We ran MACE-MPA-0 (machine-learned potential) on Li2CS3 (space group P63/mcm) and found that its elastic stiffness constant C44 is 16.89 GPa, its Poisson's ratio (Hill) is 0.272, its speed of sound (longitudinal, polycrystalline) is 5.719 km s⁻¹, its isotropic aggregate V_S is 3.200 km s⁻¹ and its elastic Debye temperature θ_D is 421.1 K.

We ran PET-OMat-S (machine-learned potential) on CoNiSi2As2 (space group #160) (remark: doubtful: it relaxed to a cell whose proportions differ from the given one's by over 8%) and found that its lowest ω_opt(Γ) (< 0 if imaginary) is 64.99 cm^-1.

When Fe3Co3Pt2 (space group Pmmm) is calculated with EAM (force field), the cell volume per atom is 11.9 Å^3/atom.

When TiWRuCu (space group #99) is calculated with PET-OMat-S (machine-learned potential), the cell volume per atom is 14.6 Å^3/atom.

When Sn2Zr2SSe7 (space group #156) (in the unit cell of Sn2Pt2SSe7) is calculated with rev-vdW-DF2, the mean NN distance is 2.672 Å and the ⟨d⟩ from the Zr site to its 6 NNs is 2.656 Å.

We ran rVV10 on In6P4SbAs (space group #8) (remark: doubtful: it includes the strain energy of another functional's geometry) and found that its formation energy is -0.15 eV/atom.

We ran DFT-PBEsol on O3-NaCrO2 (space group R-3m) (remark: not the ground state) and found that its average electron effective mass is 1.42 mₑ.

When Pb3SnS4 (space group #123) (in the unit cell of Pb3SnSe4) is calculated with DFT-PBE, the mean NN distance is 3.057 Å and the ⟨d⟩ from the S site to its 6 NNs is 3.089 Å.